crystal	space group	system	theory	result
monoclinic Mn3Al4Ge2	C2	double counting: fixed, bands: r2scan, kelvin: 600	r²SCAN+DMFT at 600 K with a fixed double counting, paramagnetic, with an assumed rate for phonons	DMFT-calculated specific electrical resistance at 600 K 421 uOhm cm
cubic BaSrCrWO6	F-43m	double counting: following, bands: r2scan, kelvin: 600	r²SCAN+DMFT at 600 K, paramagnetic, with an assumed rate for phonons	DMFT-calculated specific electrical resistance at 600 K 307 uOhm cm; thermopower at 600 K from DMFT -12 μV K⁻¹